We ran HSE06 on r²SCAN geometries on a Ga atom (bonded to 4 O; 2.61 Å from the defect) at interstitial H (charge -1; as H on metal; nearest metals In at 1.9 Å, In at 2.2 Å, Ga at 2.6 Å, Ga at 2.6 Å and Zn at 2.8 Å) in amorphous InGaZnO₄ (remark: such values missed their lab check; a learned potential made the glass; usually not the lowest form at this charge) and found that its nuclear quadrupole coupling constant C_Q of ⁷¹Ga is -15.6 MHz.
When the reaction Ge-H* + aniline → Ge-NHPh* + H2 on Si₀.₅Ge₀.₅(100)-(2×1) slab with one H adsorbed on each atom of the surface dimers (A = 1.22 nm² per cell) is calculated with HSE06-D3(BJ)//r²SCAN+rVV10 (remark: r2SCAN+rVV10 missed its lab check on barriers; from a constrained structure, not a true saddle; one random arrangement of the alloy), the activation barrier from the adsorbed state is 2.12 eV and the E_TS relative to the separated reactants is 1.61 eV.
When an oxygen–titanium divacancy (V_O–V_Ti) in antiferrodistortive SrTiO₃ (charge -1, spin 1/2, on the O site with 4 Sr and 2 Ti at a mean 2.49 Å, about C1 symmetry, nucleus: Sr with 11 O at 2.51 to 2.84 Å, 2.51 Å from the atom with the most spin) is calculated with r²SCAN on HSE06 geometries (remark: this charge is never the stable one; some of the distortion may be the host's own; the isotropic part lacks core polarization), the isotropic hyperfine interaction constant A_iso for ⁸⁷Sr is 3.85 MHz and the b(⁸⁷Sr) (hyperfine convention A∥ = a + 2b) is -0.16 MHz.
When Fe_Ga near the a-Al₂O₃/a-InGaZnO₄ interface (at a depth of 2.3 Å in amorphous InGaZnO₄ from interface 1) is calculated with DFT (r2SCAN) (remark: one site in one model; shallow levels aren't counted), the energetically favored charge state with the Fermi level at the top of the valence band of amorphous InGaZnO₄ is 2 e and the charge state of lowest formation energy at the conduction band minimum of amorphous InGaZnO₄ is 0.00 e.